Relaxed structures from a DFT study of these cases:
- an O vacancy with added 2 H near the interface of orthorhombic Hf0.5Zr0.5O2(100) on amorphous Al2O3
- an O vacancy near the interface of orthorhombic Hf0.5Zr0.5O2(100) on amorphous Al2O3

They can include metastable forms and reference structures, such as a clean host or a free molecule. Learned potentials proposed many of the starting structures, and made any amorphous part.

A periodic cell (Al54H2Hf25O180Zr25, charge +2), relaxed in HSE06:
286
Lattice="11.3069 0 0 0.0483 11.343 0 0 0 24.4208" pbc="T T T"
O 6.22 1.587 0.108
O 7.111 3.966 0.084
O 3.62 8.173 0.116
O 7.511 8.7 0.118
O 4.492 10.763 0.098
O 1.389 3.401 0.178
O 4.7 4.491 0.233
O 8.626 6.119 0.164
O 10.075 10.086 0.38
O 8.951 2.187 0.453
O 11.134 6.468 0.51
O 1.818 10.998 0.512
Zr 6.418 11.097 0.944
Zr 1.914 1.645 1.139
Zr 8.87 4.264 1.143
Zr 4.147 6.379 1.053
Zr 11.099 8.327 1.222
Hf 1.073 5.071 1.414
Hf 9.866 0.625 1.541
Hf 5.544 3.035 1.461
Hf 7.548 7.22 1.502
Hf 3.246 9.73 1.461
O 3.781 1.823 1.813
O 8.162 10.962 1.964
O 10.646 4.048 2.075
O 1.533 8.611 2.071
O 5.922 6.2 2.248
O 9.45 7.928 2.413
O 0.412 1.145 2.487
O 2.794 5.646 2.52
O 5.084 10.216 2.468
O 7.308 3.415 2.572
O 6.057 1.216 2.706
O 3.851 8.002 2.732
O 1.624 3.402 2.784
O 8.364 5.674 2.79
O 10.561 10.291 2.851
O 0.379 6.411 3.094
O 7.103 8.556 3.1
O 2.646 10.953 3.111
O 9.394 1.781 3.198
O 4.883 3.955 3.215
Zr 4.347 0.635 3.71
Zr 8.8 9.66 3.69
Zr 11.146 2.893 3.767
Zr 2.11 7.425 3.775
Zr 6.59 5.126 3.85
Hf 7.558 1.845 4.064
Hf 3.073 4.083 4.102
Hf 9.883 6.37 4.062
Hf 5.327 8.647 4.073
Hf 0.803 10.898 4.08
O 3.19 2.024 4.629
O 0.957 8.864 4.649
O 7.736 11.12 4.629
O 10.02 4.343 4.673
O 5.465 6.617 4.718
O 0.155 1.281 5.119
O 2.42 5.824 5.12
O 9.222 8.101 5.08
O 4.695 10.387 5.109
O 6.942 3.536 5.19
O 5.811 1.296 5.368
O 1.312 3.546 5.4
O 8.101 5.827 5.379
O 3.559 8.118 5.374
O 10.376 10.37 5.42
O 8.856 2.038 5.818
O 4.35 4.297 5.844
O 11.136 6.578 5.802
O 6.633 8.861 5.795
O 2.096 11.092 5.823
Zr 1.957 1.783 6.379
Zr 8.751 4.082 6.394
Zr 4.23 6.356 6.39
Zr 11.01 8.63 6.368
Zr 6.515 10.897 6.364
Hf 9.986 0.616 6.696
Hf 5.503 2.871 6.728
Hf 0.962 5.142 6.703
Hf 7.753 7.418 6.692
Hf 3.26 9.694 6.713
O 3.786 1.725 7.3
O 10.576 4.001 7.324
O 6.076 6.272 7.275
O 1.53 8.592 7.3
O 8.321 10.834 7.304
O 0.455 1.115 7.727
O 2.728 5.66 7.704
O 7.271 3.406 7.768
O 9.521 7.954 7.751
O 5.048 10.199 7.774
O 6.153 1.148 8.029
O 1.618 3.378 8.028
O 8.443 5.667 7.992
O 3.893 7.948 7.99
O 10.658 10.197 8.007
O 0.379 6.3 8.446
O 7.175 8.526 8.449
O 9.416 1.775 8.477
O 4.922 3.977 8.494
O 2.693 10.813 8.488
Zr 4.391 0.571 9.005
Zr 11.119 2.854 9.02
Zr 6.632 5.147 9.009
Zr 2.107 7.389 8.969
Zr 8.868 9.71 9.031
Hf 3.104 3.987 9.32
Hf 9.865 6.413 9.321
Hf 0.825 10.815 9.269
Hf 7.616 1.857 9.39
Hf 5.384 8.559 9.36
O 5.385 6.525 9.845
O 3.242 1.964 9.941
O 0.95 8.827 9.934
O 7.739 11.164 9.961
O 10.171 4.401 10.061
O 2.445 5.715 10.224
O 0.206 1.181 10.302
O 7.066 3.583 10.362
O 9.262 8.129 10.406
O 4.742 10.323 10.474
O 8.103 5.852 10.558
O 3.516 8.031 10.636
O 10.306 10.44 10.61
O 5.787 1.333 10.707
O 1.336 3.453 10.661
O 6.735 8.861 11.023
O 11.111 6.686 11.124
O 8.943 2.039 11.159
O 4.377 4.215 11.245
O 2.121 10.929 11.195
Zr 1.881 1.576 11.492
Zr 4.091 6.243 11.613
Zr 11.025 8.773 11.624
Zr 6.563 10.836 11.624
Zr 8.673 4.128 11.667
Hf 0.77 5.103 11.693
Hf 7.838 7.378 11.947
Hf 3.349 9.523 12.007
Hf 10.05 0.625 12.168
Hf 5.341 2.695 12.176
O 5.906 6.701 12.363
O 3.419 1.989 12.737
O 10.578 4.173 12.698
O 2.283 5.827 12.743
O 8.457 10.7 12.712
O 1.498 8.507 12.79
O 0.425 1.681 12.931
H 5.14 9.758 12.854
O 7.111 3.277 12.963
O 8.308 5.663 13.129
O 9.601 8.069 13.115
O 11.162 10.355 13.074
O 5.971 0.722 13.215
O 3.846 7.678 13.358
O 7.247 8.319 13.761
O 9.463 1.997 13.91
Al 5.597 7.605 13.936
O 2.98 10.357 13.89
Al 10.991 3.005 14.006
Al 2.12 7.109 14.05
Al 8.608 9.488 14.059
Al 1.239 9.862 14.14
Al 2.949 2.81 14.216
O 1.429 3.649 14.349
O 4.438 3.708 14.252
Al 7.931 2.685 14.384
O 0.316 6.419 14.571
Al 10.117 7.322 14.725
Al 7.673 5.661 14.776
O 5.91 6.027 14.85
Al 6.342 0.276 14.863
Al 4.017 9.851 15.227
Al 4.442 5.114 15.265
O 1.771 8.441 15.281
O 7.695 10.485 15.272
O 2.778 5.838 15.354
O 10 9.031 15.352
H 3.656 1.111 15.544
O 2.78 1.555 15.452
O 6.986 1.744 15.48
O 8.051 4.081 15.459
Al 0.935 4.988 15.495
O 5.18 8.518 15.47
O 10.728 3.94 15.644
O 0.763 10.913 15.579
O 8.849 6.606 15.73
O 4.952 11.298 15.826
Al 10.948 9.949 16.533
Al 1.72 0.627 16.6
Al 9.322 3.962 16.724
O 3.064 10.07 16.706
O 4.404 4.854 17.012
Al 6.065 8.131 17.024
Al 2.151 8.612 17.015
Al 8.16 10.283 16.967
Al 7.323 1.961 17.186
O 9.069 2.284 17.317
O 1.194 5.241 17.278
O 7.797 8.614 17.337
O 6.588 6.454 17.448
O 9.767 10.889 17.385
Al 2.932 5.685 17.558
Al 4.341 11.024 17.634
O 7.229 0.267 17.745
O 0.488 1.274 17.715
Al 8.509 6.876 17.711
O 6.426 3.205 17.847
O 3.127 7.41 17.782
O 0.638 9.162 17.773
O 2.869 0.78 17.939
Al 5.926 4.835 17.94
O 5.284 9.428 17.923
O 8.93 5.082 18.015
Al 10.104 1.138 18.262
O 10.299 7.146 18.274
Al 0.211 5.881 18.622
O 5.069 0.277 19.104
Al 1.638 1.143 19.218
Al 11.309 8.355 19.309
O 3.115 5.39 19.361
Al 6.921 0.124 19.49
O 1.22 7.056 19.459
O 1.678 2.897 19.737
O 5.864 4.925 19.698
O 7.965 6.824 19.726
Al 5.019 9.244 19.652
O 10.243 2.158 19.761
O 10.843 4.774 19.793
Al 3.062 7.279 19.817
O 8.848 0.222 19.911
O 4.997 7.502 19.879
O 3.229 9.239 19.852
Al 9.031 5.165 19.976
O 0.53 11.205 19.965
O 9.803 8.927 20.139
O 8.128 3.721 20.324
Al 3.07 3.906 20.279
O 6.853 1.641 20.37
O 4.458 2.844 20.372
Al 0.095 3.253 20.434
Al 6.296 6.459 20.36
O 6.47 10.017 20.362
Al 4.419 1.095 20.509
Al 6.294 3.379 20.533
O 2.734 0.581 20.557
Al 8.638 2.015 20.624
Al 10.267 10.601 20.668
Al 2.049 10.262 20.767
O 0.798 8.971 20.966
Al 8.895 7.717 21.162
O 9.307 6.016 21.577
O 3.018 7.199 21.805
O 4.998 0.287 21.986
O 2.515 4.313 21.955
O 0.234 2.781 22.129
O 6.402 6.254 22.093
O 7.731 8.714 22.059
Al 6.326 10.295 22.122
O 6.269 3.508 22.326
O 8.771 2.066 22.388
O 0.462 6.374 22.436
Al 0.265 8.132 22.413
O 2.776 10.105 22.429
O 10.288 10.588 22.413
O 5.289 8.893 22.544
Al 2.119 5.921 22.656
Al 3.589 8.567 22.818
Al 1.804 2.994 22.936
O 9.862 8.007 22.9
Al 3.634 0.14 23.134
Al 6.58 7.782 23.125
Al 10.057 6.015 23.301
O 2.744 1.615 23.407
Al 7.354 2.482 23.445
Al 10.202 2.482 23.416
Al 6.063 4.975 23.427
Al 8.838 9.59 23.42
O 7.434 10.88 23.393
O 10.038 4.236 23.782
O 0.809 8.951 23.834
Al 0.241 10.691 23.825
O 11.14 1.108 24.241
O 2.42 5.838 24.378
O 5.929 6.684 24.351

A periodic cell (Al54H2Hf25O180Zr25, charge +1, net moment 1 μB), relaxed in HSE06:
286
Lattice="11.3069 0 0 0.0483 11.343 0 0 0 24.4208" pbc="T T T"
O 6.21 1.589 0.102
O 7.104 3.965 0.082
O 3.617 8.168 0.119
O 7.525 8.676 0.108
O 4.481 10.766 0.097
O 1.375 3.394 0.164
O 4.694 4.489 0.229
O 8.625 6.108 0.167
O 10.072 10.073 0.384
O 8.941 2.183 0.455
O 11.13 6.457 0.508
O 1.806 10.994 0.512
Zr 6.406 11.105 0.945
Zr 1.904 1.642 1.133
Zr 8.863 4.26 1.144
Zr 4.141 6.378 1.053
Zr 11.094 8.312 1.222
Hf 1.069 5.065 1.411
Hf 9.857 0.62 1.541
Hf 5.535 3.038 1.459
Hf 7.545 7.216 1.503
Hf 3.239 9.73 1.46
O 3.771 1.827 1.802
O 8.15 10.959 1.958
O 10.639 4.046 2.069
O 1.524 8.614 2.071
O 5.913 6.203 2.244
O 9.441 7.928 2.417
O 0.402 1.149 2.483
O 2.785 5.651 2.519
O 5.075 10.219 2.463
O 7.297 3.419 2.571
O 6.046 1.22 2.7
O 3.841 8.008 2.735
O 1.615 3.408 2.779
O 8.354 5.674 2.793
O 10.544 10.3 2.857
O 0.367 6.417 3.089
O 7.092 8.556 3.099
O 2.635 10.959 3.103
O 9.382 1.784 3.193
O 4.871 3.96 3.209
Zr 4.333 0.644 3.709
Zr 8.787 9.665 3.696
Zr 11.133 2.9 3.767
Zr 2.097 7.433 3.779
Zr 6.577 5.135 3.854
Hf 7.546 1.852 4.065
Hf 3.062 4.092 4.103
Hf 9.871 6.377 4.068
Hf 5.317 8.654 4.076
Hf 0.791 10.905 4.082
O 3.173 2.033 4.616
O 0.942 8.871 4.646
O 7.723 11.126 4.622
O 10.001 4.348 4.663
O 5.451 6.623 4.716
O 0.138 1.29 5.111
O 2.404 5.833 5.121
O 9.206 8.11 5.083
O 4.682 10.396 5.099
O 6.928 3.546 5.187
O 5.797 1.309 5.357
O 1.299 3.557 5.396
O 8.086 5.841 5.385
O 3.548 8.126 5.373
O 10.363 10.378 5.423
O 8.835 2.047 5.814
O 4.339 4.31 5.836
O 11.12 6.586 5.8
O 6.618 8.868 5.802
O 2.084 11.105 5.809
Zr 1.94 1.795 6.382
Zr 8.73 4.092 6.401
Zr 4.217 6.368 6.396
Zr 10.989 8.64 6.379
Zr 6.496 10.912 6.367
Hf 9.964 0.625 6.7
Hf 5.49 2.883 6.731
Hf 0.946 5.151 6.71
Hf 7.738 7.429 6.71
Hf 3.243 9.708 6.713
O 3.773 1.739 7.275
O 10.555 4.007 7.306
O 6.06 6.285 7.28
O 1.513 8.601 7.29
O 8.3 10.842 7.302
O 0.433 1.131 7.711
O 2.713 5.676 7.706
O 7.255 3.421 7.771
O 9.504 7.967 7.758
O 5.029 10.217 7.752
O 6.139 1.161 8.014
O 1.591 3.401 8.028
O 8.424 5.682 7.997
O 3.878 7.963 7.988
O 10.636 10.216 8.011
O 0.354 6.315 8.44
O 9.387 1.771 8.479
O 4.9 3.992 8.483
O 7.162 8.539 8.481
O 2.664 10.831 8.464
Zr 4.376 0.592 9.002
Zr 11.092 2.871 9.023
Zr 6.618 5.143 9.019
Zr 2.088 7.407 8.972
Zr 8.841 9.747 9.056
Hf 3.086 4.012 9.333
Hf 9.844 6.431 9.33
Hf 0.806 10.845 9.267
Hf 7.591 1.827 9.423
Hf 5.364 8.58 9.368
O 5.383 6.539 9.848
O 3.187 1.98 9.898
O 0.931 8.845 9.928
O 10.127 4.406 10.029
O 7.667 11.137 9.978
O 2.405 5.744 10.228
O 0.19 1.215 10.276
O 7.022 3.573 10.381
O 9.223 8.15 10.422
O 4.677 10.328 10.407
O 8.082 5.855 10.563
O 3.506 8.038 10.617
O 10.287 10.462 10.62
O 5.719 1.348 10.675
O 1.311 3.491 10.673
O 11.092 6.693 11.126
O 6.61 8.845 11.133
O 8.918 2.033 11.16
O 4.331 4.25 11.206
O 2.074 10.963 11.162
Zr 1.853 1.615 11.486
Zr 4.112 6.272 11.605
Zr 11.014 8.793 11.634
Zr 8.679 4.141 11.672
Hf 0.796 5.147 11.724
Zr 6.438 10.845 11.725
Hf 3.314 9.579 11.937
Hf 7.824 7.38 11.963
Hf 5.377 2.74 12.145
Hf 10.001 0.617 12.207
O 5.921 6.625 12.403
O 3.411 2.02 12.692
O 10.59 4.17 12.671
O 2.33 5.862 12.752
O 1.497 8.51 12.777
O 8.439 10.697 12.762
O 0.409 1.671 12.936
O 7.126 3.386 12.96
O 8.376 5.689 13.128
O 9.614 8.085 13.118
O 11.17 10.361 13.078
O 6.02 0.982 13.185
O 3.902 7.76 13.338
O 7.287 8.229 13.821
H 5.599 10.129 13.771
O 9.445 2.015 13.883
O 3.002 10.362 13.855
Al 10.988 3.009 13.987
Al 2.143 7.141 14.041
Al 5.619 7.565 13.982
Al 8.606 9.465 14.09
Al 1.268 9.863 14.134
Al 2.967 2.803 14.194
O 4.443 3.717 14.231
O 1.445 3.65 14.323
Al 7.891 2.667 14.357
O 0.326 6.39 14.521
Al 10.136 7.306 14.714
Al 6.347 0.198 14.756
Al 7.696 5.653 14.757
O 5.933 5.987 14.87
Al 4.208 9.914 15.106
Al 4.454 5.1 15.265
O 1.71 8.427 15.269
O 7.742 10.466 15.308
O 8.044 4.065 15.438
O 2.801 5.854 15.353
O 10.018 9.001 15.376
O 2.834 1.567 15.457
O 7.027 1.664 15.453
Al 0.95 4.985 15.473
O 5.189 8.443 15.526
H 3.727 1.152 15.576
O 10.738 3.941 15.62
O 0.781 10.906 15.573
O 8.884 6.569 15.737
O 4.968 0.027 15.877
Al 10.99 9.917 16.535
Al 1.787 0.587 16.567
O 3.144 10.06 16.587
Al 9.319 3.971 16.684
O 4.413 4.837 17.012
Al 6.093 8.109 17.044
Al 2.217 8.629 16.96
Al 8.2 10.27 16.989
Al 7.338 1.919 17.146
O 9.093 2.283 17.254
O 1.205 5.23 17.262
O 7.828 8.597 17.362
O 9.823 10.879 17.412
Al 2.942 5.682 17.543
O 6.615 6.433 17.46
Al 4.387 10.998 17.601
O 0.556 1.293 17.67
Al 8.536 6.859 17.701
O 7.299 0.254 17.789
O 6.46 3.183 17.809
O 3.125 7.406 17.786
O 0.705 9.154 17.774
O 2.885 0.698 17.945
Al 5.95 4.807 17.921
O 5.307 9.408 17.935
O 8.949 5.064 18.009
Al 10.176 1.182 18.143
O 10.325 7.134 18.264
Al 0.222 5.856 18.615
O 5.09 0.266 19.089
Al 1.664 1.106 19.203
O 3.12 5.368 19.349
Al 0.038 8.34 19.3
Al 6.932 0.098 19.517
O 1.225 7.018 19.476
O 10.225 2.088 19.712
O 1.676 2.86 19.731
O 5.887 4.901 19.683
O 7.98 6.803 19.727
Al 5.017 9.221 19.652
O 10.848 4.73 19.775
Al 3.064 7.26 19.808
O 5.001 7.477 19.877
O 3.235 9.215 19.859
Al 9.038 5.135 19.969
O 0.544 11.187 19.962
O 8.777 0.157 20.063
O 9.832 8.9 20.137
O 8.144 3.683 20.323
Al 3.06 3.886 20.268
Al 6.308 6.439 20.346
O 6.823 1.632 20.379
O 4.455 2.835 20.366
Al 0.076 3.194 20.402
O 6.446 9.993 20.377
Al 4.446 1.083 20.493
Al 6.298 3.366 20.533
O 2.757 0.562 20.556
Al 8.623 1.959 20.626
Al 10.264 10.586 20.669
Al 2.06 10.247 20.765
O 0.822 8.95 20.968
Al 8.908 7.697 21.152
O 9.32 5.994 21.57
O 3.032 7.178 21.81
O 2.502 4.295 21.946
O 5.004 0.282 21.991
O 0.212 2.752 22.108
O 6.41 6.242 22.084
O 7.745 8.698 22.052
Al 6.325 10.286 22.129
O 6.264 3.508 22.324
O 8.761 2.057 22.392
O 0.466 6.365 22.438
Al 0.269 8.124 22.413
O 2.781 10.09 22.431
O 10.313 10.559 22.417
O 5.297 8.881 22.559
Al 2.12 5.905 22.652
Al 3.595 8.552 22.818
Al 1.782 2.977 22.92
O 9.867 7.986 22.902
Al 3.631 0.136 23.122
Al 6.592 7.767 23.116
Al 10.061 6.004 23.296
O 2.727 1.603 23.398
Al 7.346 2.482 23.442
Al 10.189 2.472 23.414
Al 6.058 4.973 23.423
Al 8.842 9.573 23.417
O 7.432 10.864 23.403
O 10.035 4.225 23.779
O 0.81 8.937 23.842
Al 0.241 10.677 23.829
O 11.128 1.099 24.24
O 5.925 6.676 24.342
O 2.418 5.828 24.376

A periodic cell (Al54H2Hf25O180Zr25, charge +1, net moment 1 μB), relaxed in HSE06:
286
Lattice="11.3069 0 0 0.0483 11.343 0 0 0 24.4208" pbc="T T T"
O 6.213 1.592 0.102
O 7.11 3.968 0.079
O 3.619 8.171 0.12
O 7.525 8.683 0.112
O 4.488 10.766 0.096
O 1.382 3.397 0.168
O 4.698 4.492 0.23
O 8.629 6.112 0.166
O 10.078 10.076 0.383
O 8.948 2.186 0.455
O 11.135 6.462 0.506
O 1.815 10.997 0.509
Zr 6.412 11.107 0.949
Zr 1.911 1.645 1.136
Zr 8.868 4.261 1.147
Zr 4.146 6.38 1.057
Zr 11.101 8.317 1.228
Hf 1.074 5.069 1.414
Hf 9.865 0.622 1.543
Hf 5.541 3.04 1.461
Hf 7.551 7.218 1.506
Hf 3.246 9.732 1.463
O 3.779 1.829 1.802
O 8.158 10.962 1.956
O 10.646 4.048 2.069
O 1.534 8.615 2.072
O 5.921 6.2 2.245
O 9.448 7.928 2.415
O 0.411 1.147 2.483
O 2.792 5.649 2.518
O 5.084 10.218 2.463
O 7.306 3.418 2.567
O 6.053 1.22 2.7
O 3.85 8.006 2.734
O 1.623 3.406 2.781
O 8.363 5.674 2.793
O 10.554 10.297 2.854
O 0.376 6.419 3.086
O 7.101 8.556 3.097
O 2.645 10.959 3.103
O 9.392 1.785 3.192
O 4.88 3.959 3.21
Zr 4.345 0.639 3.714
Zr 8.797 9.662 3.699
Zr 11.144 2.897 3.771
Zr 2.108 7.431 3.781
Zr 6.588 5.131 3.857
Hf 7.557 1.849 4.066
Hf 3.071 4.088 4.106
Hf 9.882 6.372 4.07
Hf 5.328 8.65 4.079
Hf 0.801 10.902 4.083
O 3.188 2.03 4.62
O 0.955 8.868 4.646
O 7.734 11.125 4.619
O 10.017 4.346 4.665
O 5.462 6.62 4.715
O 0.151 1.286 5.11
O 2.416 5.828 5.118
O 9.219 8.105 5.081
O 4.693 10.391 5.099
O 6.939 3.54 5.183
O 5.81 1.301 5.359
O 1.312 3.551 5.399
O 8.099 5.834 5.384
O 3.559 8.121 5.374
O 10.377 10.373 5.42
O 8.851 2.044 5.809
O 4.351 4.304 5.838
O 11.136 6.583 5.798
O 6.633 8.864 5.793
O 2.096 11.099 5.81
Zr 1.956 1.788 6.386
Zr 8.744 4.085 6.404
Zr 4.227 6.363 6.398
Zr 11.002 8.636 6.381
Zr 6.511 10.905 6.37
Hf 9.979 0.622 6.698
Hf 5.5 2.873 6.732
Hf 0.959 5.146 6.711
Hf 7.751 7.426 6.707
Hf 3.255 9.702 6.718
O 3.786 1.729 7.288
O 10.57 4.006 7.313
O 6.071 6.284 7.278
O 1.525 8.599 7.295
O 8.318 10.839 7.292
O 0.449 1.124 7.709
O 2.724 5.669 7.702
O 7.263 3.416 7.759
O 9.521 7.955 7.752
O 5.044 10.207 7.753
O 6.154 1.15 8.017
O 1.61 3.389 8.028
O 8.437 5.673 7.998
O 3.885 7.956 7.991
O 10.648 10.21 8.01
O 0.371 6.309 8.441
O 9.407 1.78 8.469
O 4.915 3.978 8.488
O 7.174 8.538 8.46
O 2.681 10.824 8.467
Zr 4.4 0.569 9.015
Zr 11.113 2.858 9.024
Zr 6.629 5.137 9.017
Zr 2.104 7.394 8.976
Zr 8.852 9.744 9.058
Hf 3.104 3.981 9.339
Hf 9.858 6.431 9.327
Hf 0.824 10.82 9.266
Hf 7.612 1.824 9.416
Hf 5.381 8.554 9.368
O 5.377 6.515 9.847
O 3.21 1.954 9.917
O 0.943 8.83 9.926
O 7.739 11.159 9.964
O 10.173 4.414 10.05
O 2.424 5.718 10.223
O 0.215 1.192 10.271
O 7.07 3.579 10.36
O 9.243 8.146 10.418
O 4.675 10.29 10.416
O 8.1 5.856 10.562
O 3.505 8.018 10.643
O 10.314 10.453 10.621
O 5.742 1.355 10.681
O 1.326 3.458 10.664
O 11.103 6.698 11.119
O 6.67 8.824 11.066
O 8.956 2.047 11.157
O 4.348 4.222 11.225
O 2.104 10.927 11.19
Zr 1.861 1.577 11.493
Zr 4.093 6.24 11.617
Zr 11.028 8.786 11.633
Zr 8.68 4.13 11.668
Hf 0.774 5.119 11.683
Zr 6.458 10.802 11.705
Hf 7.838 7.375 11.957
Hf 3.366 9.551 11.985
Hf 10.011 0.61 12.199
Hf 5.355 2.686 12.167
O 5.909 6.671 12.382
O 3.396 2.022 12.715
O 10.592 4.181 12.689
O 2.285 5.823 12.753
O 1.498 8.501 12.791
O 8.491 10.711 12.771
O 0.411 1.679 12.935
O 7.119 3.327 12.953
H 5.161 9.823 13.022
O 8.343 5.67 13.132
O 9.618 8.077 13.121
O 11.18 10.36 13.078
O 5.935 0.897 13.232
O 3.855 7.686 13.365
O 7.292 8.231 13.824
O 9.449 2.026 13.911
Al 5.603 7.598 13.947
O 2.971 10.369 13.882
Al 10.988 3.013 13.999
Al 2.121 7.117 14.044
Al 8.599 9.477 14.078
Al 1.248 9.857 14.135
Al 2.953 2.815 14.209
O 4.431 3.722 14.255
Al 7.906 2.7 14.376
O 1.428 3.638 14.374
O 0.32 6.416 14.569
Al 10.124 7.32 14.725
Al 6.363 0.261 14.802
Al 7.674 5.687 14.764
O 5.91 6.025 14.865
Al 4.072 9.867 15.171
Al 4.442 5.118 15.268
O 1.751 8.436 15.281
O 7.702 10.473 15.296
O 2.819 1.547 15.44
O 2.779 5.845 15.372
O 10 9.023 15.376
H 3.701 1.111 15.52
O 7.016 1.716 15.48
O 8.019 4.098 15.455
Al 0.933 4.989 15.495
O 5.186 8.501 15.485
O 10.714 3.963 15.634
O 0.771 10.907 15.582
O 8.871 6.588 15.748
O 4.991 11.301 15.816
Al 10.966 9.94 16.538
Al 1.77 0.602 16.575
Al 9.303 3.997 16.695
O 3.092 10.074 16.659
O 4.413 4.855 17.017
Al 6.086 8.132 17.019
Al 2.174 8.622 16.994
Al 8.181 10.288 16.98
Al 7.334 1.952 17.178
O 9.083 2.308 17.276
O 1.193 5.231 17.282
O 7.816 8.617 17.355
O 9.797 10.906 17.401
Al 2.933 5.686 17.543
O 6.6 6.458 17.454
Al 4.374 11.015 17.609
O 0.542 1.296 17.68
Al 8.52 6.876 17.713
O 7.271 0.271 17.777
O 6.441 3.199 17.844
O 3.117 7.41 17.789
O 0.662 9.158 17.779
O 2.893 0.754 17.935
Al 5.942 4.832 17.931
O 5.293 9.418 17.922
O 8.92 5.08 18.022
Al 10.162 1.194 18.162
O 10.31 7.135 18.281
Al 0.216 5.865 18.629
O 5.083 0.267 19.093
Al 1.664 1.125 19.205
Al 11.325 8.346 19.311
O 3.114 5.379 19.353
Al 6.93 0.105 19.515
O 1.219 7.034 19.478
Al 5.01 9.233 19.645
O 10.225 2.104 19.725
O 1.672 2.876 19.734
O 5.879 4.922 19.692
O 7.968 6.823 19.731
O 10.837 4.74 19.783
Al 3.059 7.268 19.813
O 3.226 9.228 19.85
O 4.992 7.492 19.88
O 8.783 0.173 20.037
Al 9.028 5.149 19.974
O 0.542 11.2 19.962
O 9.818 8.916 20.14
O 8.137 3.694 20.324
Al 3.059 3.897 20.272
O 6.822 1.639 20.376
O 4.453 2.843 20.365
Al 0.076 3.209 20.413
Al 6.299 6.458 20.356
O 6.446 9.998 20.371
Al 4.443 1.092 20.499
Al 6.293 3.377 20.528
O 2.754 0.571 20.551
Al 8.621 1.974 20.628
Al 10.264 10.599 20.671
Al 2.054 10.257 20.765
O 0.811 8.962 20.969
Al 8.901 7.71 21.159
O 9.312 6.005 21.572
O 3.025 7.189 21.809
O 2.502 4.303 21.949
O 5.004 0.284 21.989
O 0.217 2.758 22.115
O 6.407 6.253 22.09
O 7.737 8.71 22.056
Al 6.327 10.287 22.127
O 6.264 3.514 22.322
O 8.762 2.062 22.392
O 0.463 6.37 22.435
Al 0.267 8.129 22.414
O 2.781 10.098 22.427
O 10.31 10.573 22.418
O 5.294 8.886 22.558
Al 2.118 5.913 22.655
Al 3.592 8.559 22.821
Al 1.788 2.983 22.925
O 9.864 7.997 22.898
Al 3.634 0.139 23.127
Al 6.589 7.776 23.125
Al 10.059 6.008 23.3
O 2.734 1.608 23.396
Al 7.345 2.486 23.441
Al 10.192 2.475 23.418
Al 6.061 4.978 23.426
Al 8.842 9.583 23.422
O 7.433 10.871 23.4
O 10.037 4.229 23.778
O 0.813 8.941 23.84
Al 0.245 10.682 23.83
O 11.134 1.103 24.241
O 5.928 6.681 24.348
O 2.421 5.833 24.377
